First-principles data

r2SCAN run on amorphous Ti0.75Si0.13W0.12O2.12 (remark: a learned potential made the glass) finished: static dielectric constant ε0 = 19.812
r2SCAN run on amorphous Si–N–H (43 at.% Si, 31 at.% N and 26 at.% H, 2.597 g/cm3) (remark: a learned potential made the glass) finished: static dielectric constant ε0 = 9.742
r2SCAN run on amorphous Al0.81Nb0.19O1.69 (remark: a learned potential made the glass) finished: static dielectric constant ε0 = 11.271
r2SCAN run on amorphous Ta0.67Hf0.27Zr0.06O2.335 (remark: a learned potential made the glass) finished: static dielectric constant ε0 = 18.377
r2SCAN run on amorphous Zn0.37Al0.36Si0.27O1.45 (remark: a learned potential made the glass) finished: static dielectric constant ε0 = 8.231
r2SCAN run on amorphous Si59La27Al14 oxynitride with 18% N (remark: a learned potential made the glass) finished: static dielectric constant ε0 = 10.545
r2SCAN run on amorphous AlHfOxNy (Al:Hf = 64:36, O:N = 69:31) (remark: a learned potential made the glass) finished: static dielectric constant ε0 = 14.033
r2SCAN run on amorphous Ta0.54Nb0.27Ge0.19O2.405 (remark: a learned potential made the glass) finished: static dielectric constant ε0 = 17.514